Compound; Theory; Remark; Result
a single Co adatom on Au(111) under 3% of biaxial compression; transition-state theory on r²SCAN+rVV10; "not checked against measurements; only a scale, as the barrier is under 3 kT"; "rate per path of hopping in the easiest direction (25 °C) 6e+11 s⁻¹; rate per path of hopping in the easiest direction (100 °C) 7.9e+11 s⁻¹; rate per path of hopping in the easiest direction (250 °C) 1.1e+12 s⁻¹; rate per path of hopping in the easiest direction (400 °C) 1.3e+12 s⁻¹"
a single Na adatom on Si(111), with one H on each top Si atom; transition-state theory on r²SCAN+rVV10; "this method missed its lab check on barriers; may depend on the cell and k-mesh; only a scale, as the barrier is under 3 kT"; rate per path of hopping in the easiest direction (400 °C) 1.5e+11 s⁻¹
Cr monomer on bare AlN(10-10); transition-state theory on rev-vdW-DF2 with r²SCAN+rVV10's prefactor; "the same calculation in r2SCAN+rVV10 missed its lab check on barriers; assumes that the spin changes freely along the path; the prefactor is assumed, and may be tenfold off"; "rate per path of hopping in the easiest direction (25 °C) 3.3e+09 s⁻¹; rate per path of hopping in the easiest direction (100 °C) 1.6e+10 s⁻¹; rate per path of hopping in the easiest direction (250 °C) 1e+11 s⁻¹; rate per path of hopping in the easiest direction (400 °C) 2.7e+11 s⁻¹"
Ag/Cu(110) (single adatom, 3% biaxial compression); transition-state theory on RPBE with r²SCAN+rVV10's prefactor; not checked against measurements; "rate per path of hopping in the easiest direction (25 °C) 2.1e+08 s⁻¹; rate per path of hopping in the easiest direction (100 °C) 1.3e+09 s⁻¹; rate per path of hopping in the easiest direction (250 °C) 1e+10 s⁻¹; rate per path of hopping in the easiest direction (400 °C) 3.2e+10 s⁻¹"
isolated Si adatom on Ag(110); transition-state theory on RPBE with r²SCAN+rVV10's prefactor; the same calculation in r2SCAN+rVV10 missed its lab check on barriers; "rate per path of hopping in the easiest direction (25 °C) 1.4e+08 s⁻¹; rate per path of hopping in the easiest direction (100 °C) 1.1e+09 s⁻¹; rate per path of hopping in the easiest direction (250 °C) 1.1e+10 s⁻¹; rate per path of hopping in the easiest direction (400 °C) 4e+10 s⁻¹"
a single Au adatom on Ir(111) under 1.5% of biaxial compression; transition-state theory on PBEsol with r²SCAN+rVV10's prefactor; "not checked against measurements; only a scale, as the barrier is under 3 kT"; rate per path of hopping in the easiest direction (400 °C) 7.3e+10 s⁻¹
one Al adatom on strained Pt(111) (εxx = εyy = +1.5%); transition-state theory on r²SCAN+rVV10 with PBEsol's prefactor; "not checked against measurements; the slab's magnetism may be an artefact"; "rate per path of hopping in the easiest direction (25 °C) 1.4e+08 s⁻¹; rate per path of hopping in the easiest direction (100 °C) 1.2e+09 s⁻¹; rate per path of hopping in the easiest direction (250 °C) 1.3e+10 s⁻¹; rate per path of hopping in the easiest direction (400 °C) 4.8e+10 s⁻¹"
isolated Ge adatom on W(100); transition-state theory on PBEsol with r²SCAN+rVV10's prefactor; the same calculation in r2SCAN+rVV10 missed its lab check on barriers; "rate per path of hopping in the easiest direction (25 °C) 9.5e-17 s⁻¹; rate per path of hopping in the easiest direction (100 °C) 5.8e-11 s⁻¹; rate per path of hopping in the easiest direction (250 °C) 0.00023 s⁻¹; rate per path of hopping in the easiest direction (400 °C) 1.0 s⁻¹"
single In atom adsorbed on monolayer 1T-SnS2; transition-state theory on r²SCAN+rVV10; "this method missed its lab check on barriers; may depend on the cell and k-mesh; only a scale, as the barrier is under 3 kT"; "rate per path of hopping in the easiest direction (250 °C) 7.2e+10 s⁻¹; rate per path of hopping in the easiest direction (400 °C) 1.4e+11 s⁻¹"
isolated Pt adatom on Al(100); transition-state theory on RPBE with r²SCAN+rVV10's prefactor; "the same calculation in r2SCAN+rVV10 missed its lab check on barriers; the adatom is partly embedded, or the surface buckles under it"; "rate per path of hopping in the easiest direction (25 °C) 2.8e-21 s⁻¹; rate per path of hopping in the easiest direction (100 °C) 1.3e-14 s⁻¹; rate per path of hopping in the easiest direction (250 °C) 5e-07 s⁻¹; rate per path of hopping in the easiest direction (400 °C) 0.0081 s⁻¹"
single H atom adsorbed on monolayer 1T-PtS2; transition-state theory on HSE06//r²SCAN+rVV10; "the same calculation in r2SCAN+rVV10 missed its lab check on barriers; the prefactor is assumed, and may be tenfold off"; "rate per path of hopping in the easiest direction (25 °C) 0.0011 s⁻¹; rate per path of hopping in the easiest direction (100 °C) 2.1 s⁻¹; rate per path of hopping in the easiest direction (250 °C) 12000 s⁻¹; rate per path of hopping in the easiest direction (400 °C) 1.5e+06 s⁻¹"
a single Na adatom on bare GaN(10-10); transition-state theory on PBEsol; "the same calculation in r2SCAN+rVV10 missed its lab check on barriers; the prefactor is assumed, and may be tenfold off"; "rate per path of hopping in the easiest direction (25 °C) 1.3e+11 s⁻¹; rate per path of hopping in the easiest direction (100 °C) 3.6e+11 s⁻¹"